RPBE on rescaled r²SCAN geometries predicts that mode I cleavage on (211) in TiC [Fm-3m, #225] (a cut that shares one atomic plane's atoms between the two sides, with C outermost on one side and Ti on the other) (remark: not checked against measurements; may depend on the slab's thickness; the clean faces are a reconstruction, which may need heat to form) has an ideal work of separation to form two surfaces relaxed with (1×1) periodicity of 5.44 J/m^2.